* MnBiAs2 (Fd-3m, cubic): r²SCAN ρ 7.74 g cm⁻³, energy relative to competing phases 120 meV atom⁻¹, cohesive energy 2.93 eV per atom, electronic DOS g(EF) 0.29 per eV per atom
* LiLaZnAs2 (P3m1, trigonal): r2SCAN+rVV10 ρ 5.47 g cm⁻³, energy relative to competing phases 19 meV atom⁻¹, cohesive energy 3.81 eV per atom
* LuMg2AlTe5 (P-3m1, trigonal): r2SCAN+rVV10 ρ 5.51 g cm⁻³, cohesive energy 3.72 eV per atom, electronic DOS g(EF) 0.079 per eV per atom
* UW4C4 (I4/m, tetragonal): r²SCAN ρ 15.32 g cm⁻³, energy relative to competing phases 83 meV atom⁻¹, cohesive energy 7.70 eV per atom, electronic DOS g(EF) 0.49 per eV per atom
* Bi2Ge2Po2Te3 (P3m1, trigonal): r2SCAN+D4 ρ 7.81 g cm⁻³, energy relative to competing phases 63 meV atom⁻¹
* K3PrS3 (R3c, rhombohedral): r²SCAN ρ 3.01 g cm⁻³, energy relative to competing phases 21 meV atom⁻¹
* TbMnWO6 (P1): r2SCAN+U ρ 7.37 g cm⁻³, energy relative to competing phases 41 meV atom⁻¹
* KNb2O3N (Pmm2, orthorhombic): r2SCAN+rVV10 ρ 4.62 g cm⁻³, energy relative to competing phases 322 meV atom⁻¹, cohesive energy 6.08 eV per atom
* Mg2CrO4 (Fd-3m, cubic): GGA-PBE ρ 3.73 g cm⁻³, energy relative to competing phases 75 meV atom⁻¹, cohesive energy 5.11 eV per atom
* BaYMn2O5 (P4/nmm): r2SCAN+U ρ 5.86 g cm⁻³, energy relative to competing phases -30 meV atom⁻¹, electronic DOS g(EF) 0.07 per eV per atom
* Lu7Pd2Te2 (Imm2, orthorhombic): r²SCAN ρ 10.05 g cm⁻³, energy relative to competing phases -12 meV atom⁻¹, cohesive energy 4.79 eV per atom, electronic DOS g(EF) 0.77 per eV per atom
* TbPt2Zn (Fm-3m, cubic): GGA-PBE ρ 13.88 g cm⁻³, energy relative to competing phases 102 meV atom⁻¹, electronic DOS g(EF) 0.45 per eV per atom
* BaMnSi2O6 (P21, monoclinic): r2SCAN+U ρ 4.14 g cm⁻³, energy relative to competing phases 41 meV atom⁻¹
* Mo3ReSi8 (P4/mmm): r²SCAN ρ 7.30 g cm⁻³, energy relative to competing phases 29 meV atom⁻¹, cohesive energy 5.57 eV per atom, electronic DOS g(EF) 0.22 per eV per atom
* KSiF5 (P63/mmc, hexagonal): GGA-PBE ρ 1.31 g cm⁻³, energy relative to competing phases 25 meV atom⁻¹, cohesive energy 4.73 eV per atom
* SrNiSn2Sb (I4mm, tetragonal): r²SCAN ρ 6.75 g cm⁻³, cohesive energy 3.58 eV per atom, electronic DOS g(EF) 0.20 per eV per atom